Simulation summary

OH-terminated amorphous Al2O3 (7.2 OH nm⁻²), reaction OH* + MeSH → SMe* + H2O (MeSH = methanethiol), A = 1.11 nm², P = 10 Pa
functional: transition-state theory on optB88-vdW//r2SCAN+rVV10
remark: r2SCAN+rVV10 missed its lab check on sticking probabilities; no saddle was found; one patch of a glass that a learned potential made; the slab has a lower form
log10 of the reaction probability per collision (250 °C): -9.3

clean TiN (100) facet, reaction [C4H9S]* + Mo(C6H6)2 → [C4H9S]Mo(C6H6)* + C6H6 at a full inhibitor layer of butanethiol (bound by BuSH → C4H9S* + ½ H2; 5.6 per nm²), A = 1.78 nm², P = 10 Pa
functional: transition-state theory on r2SCAN+rVV10
remark: not checked against measurements; a structure isn't fully relaxed; from a constrained structure, not a true saddle; its electronic state is in doubt; the reference layer relaxed to a lower form; with estimated vibrations
log10 of the reaction probability per collision (250 °C): -54.5